DFT results

Hf$_{2}$GeO$_{2}$ (space group P$\bar{1}$, no. 2) was studied in r2SCAN, where its volume equals 14.3 Å³ per atom.
GaReI6 (space group P6322) was studied in r2SCAN+rVV10, where its site magnetic moment (max.) equals 1.62 μ_B, its saturation magnetic polarisation J$_{s}$ equals 0.00 T and its energy change from FM to the most stable non-FM ordering equals -7 meV per magnetic atom.
MgNb2Si (space group C2/m) was studied in r2SCAN, where its formation energy from the elements equals -0.43 eV/atom.
Nb$_{7}$Ge$_{3}$ (space group Pnma, no. 62) was studied in r2SCAN, where its decomposition energy ΔE$_{d}$ (compound minus competing phases) equals -7 meV atom⁻¹ and its density of states at the Fermi level equals 0.30 per eV per atom.
Within r2SCAN+U+rVV10, CoInTeO5 (space group P1) is found to have a net spin moment of 0.00 μ_B/atom.
Within r2SCAN, B5O3N3 (space group Ama2) is found to have a formation energy from the elements of -1.88 eV/atom.
Within r2SCAN+U, Sr2CrTiO6 (space group Cmmm) is found to have a net spin moment of 0.00 μ_B/atom.
a (210)-oriented W$_{3}$Al surface (space group Pm$\bar{3}$n, no. 223) was studied in r2SCAN, where its electron work function equals 4.60 eV.
Within r2SCAN, La2NbO4 (space group I4/m) is found to have a formation energy from the elements of -3.22 eV/atom.
K$_{2}$PtAs$_{2}$ (space group Cmcm, no. 63) was studied in r2SCAN, where its net spin moment equals 0.00 μ_B/atom.
a (02$\bar{2}$1)-oriented Fe$_{7}$CoRh$_{6}$ surface (space group R$\bar{3}$, no. 148) was studied in r2SCAN, where its surface formation energy equals 2.42 J m⁻².
Within r2SCAN+U, VOF (space group P2$_{1}$/c, no. 14) is found to have a site magnetic moment (max.) of 1.51 μ_B, a saturation magnetic polarisation J$_{s}$ of 0.70 T and an energy change from FM to the most stable non-FM ordering of 1 meV per magnetic atom.
Within r2SCAN+rVV10, BrF$_{5}$ (space group Pnma, no. 62) is found to have a net spin moment of 0.00 μ_B/atom.
Within Boltzmann equation in the hybrid HSE06, BiB$_{3}$O$_{6}$ (space group C2, no. 5) (temperature: 300) (remark: relaxed again to a b axis 13% longer than its try's) is found to have an average lattice thermal conductivity at 300 K from the Boltzmann transport equation (HSE06) of 3.76 W/m·K, a lowest principal lattice thermal conductivity (LTC) at 300 K from an HSE06 phonon BTE calculation of 1.45 W/m·K, a ratio of κ$_{L}$ along the most conductive direction to that along the least conductive at 300 K (Boltzmann transport, HSE06) of 4.56, an average phonon linewidth-to-frequency ratio at 300 K from the Boltzmann transport equation with HSE06 of 5.20 % and a coherence (tunnelling) conductivity normalised to total κ$_{L}$ at 300 K (HSE06 + BTE) of 8.00 %.
BaCu$_{3}$Ga$_{5}$ (space group P2$_{1}$/m, no. 11) was studied in r2SCAN, where its calculated electronic band gap equals 0.00 eV.
CoNi (space group Fd$\bar{3}$m, no. 227) was studied in r2SCAN (remark: not an altermagnet), where its current spin polarization along the optimal direction equals 0.00 %, its largest altermagnetic splitting between spin-up and spin-down bands equals 0.00 eV and its average AM spin splitting equals 0.000 eV.
Within r2SCAN, Sr$_{2}$TeO$_{5}$ (space group P2$_{1}$2$_{1}$2$_{1}$, no. 19) is found to have a volume of 14.0 Å³ per atom.
Within PBEsol+DMFT at 600 K with a fixed double counting, Co$_{4}$Ga (space group I4/m, no. 87) (double counting: fixed, bands: pbesol, kelvin: 600) is found to have a proportion of states on the magnetic ions at the poorer edge of the DMFT band gap, defined as 0 if the gap is absent or set by a broad band of 0.00 %.
PtSb2S4 (space group P21/m) was studied in r2SCAN+rVV10, where its theoretical density equals 5.63 g cm⁻³, its decomposition energy ΔE$_{d}$ (compound minus competing phases) equals 136 meV atom⁻¹ and its E$_{coh}$ per atom equals 3.68 eV/atom.
Within r2SCAN+rVV10, VNiSb (space group F$\bar{4}$3m, no. 216) is found to have a theoretical density of 7.70 g cm⁻³, a decomposition energy ΔE$_{d}$ (compound minus competing phases) of 55 meV atom⁻¹, an E$_{coh}$ per atom of 4.44 eV/atom and a density of states at the Fermi level of 0.57 per eV per atom.
Within r2SCAN+U, YFeSc$_{2}$O$_{6}$ (space group Pnma, no. 62) (remark: the magnetic order is undecided) is found to have a net spin moment of 0.00 μ_B/atom.
Cr$_{2}$O$_{5}$ (space group Pmmn, no. 59) was studied in r2SCAN+U, where its volume equals 13.2 Å³ per atom.
Within r2SCAN, MgPdV$_{2}$O$_{6}$ (space group P1, no. 1) is found to have a net spin moment of 0.00 μ_B/atom.
Zr$_{2}$GeN$_{4}$ (space group P2/m, no. 10) was studied in r2SCAN, where its theoretical density equals 5.75 g cm⁻³, its decomposition energy ΔE$_{d}$ (compound minus competing phases) equals 141 meV atom⁻¹, its E$_{coh}$ per atom equals 6.03 eV/atom and its density of states at the Fermi level equals 0.05 per eV per atom.
Within r2SCAN, ScTaB$_{4}$ (space group Immm, no. 71) is found to have a theoretical density of 7.96 g cm⁻³, a decomposition energy ΔE$_{d}$ (compound minus competing phases) of -23 meV atom⁻¹, an E$_{coh}$ per atom of 7.07 eV/atom and a density of states at the Fermi level of 0.11 per eV per atom.
LiCu$_{3}$Mn$_{5}$O$_{12}$ (space group P2/m, no. 10) was studied in r2SCAN+U, where its formation energy from the elements equals -1.60 eV/atom.
Within HSE06 fit to orders, trirutile Ta$_{2}$VO$_{6}$ (transition: Néel) is found to have a paramagnetic Curie temperature θ$_{p}$ by energy-mapping analysis with HSE06 of -32 K.
Within r2SCAN, Ge$_{2}$MoO$_{7}$ (space group C2, no. 5) is found to have a net spin moment of 0.00 μ_B/atom.
Nb2VS4 (space group Pbcn) was studied in r2SCAN+rVV10, where its G-modulus equals 81 GPa and its tensile modulus equals 194 GPa.
Within r2SCAN, Y$_{5}$B$_{2}$ (space group P$\bar{3}$m1, no. 164) (remark: the magnetic order is undecided) is found to have a net spin moment of 0.27 μ_B/atom.
FeSnAs (space group P2$_{1}$, no. 4) was studied in r2SCAN+rVV10 (remark: the magnetic order is undecided), where its site magnetic moment (max.) equals 2.22 μ_B, its saturation magnetic polarisation J$_{s}$ equals 0.00 T, its absolute DOS spin polarization at E$_{F}$ equals 0.00 % and its energy change from FM to the most stable non-FM ordering equals -86 meV per magnetic atom.
Within r2SCAN+U+rVV10, Cr$_{3}$Si$_{4}$O$_{12}$ (space group P$\bar{1}$, no. 2) is found to have a calculated electronic band gap of 1.14 eV.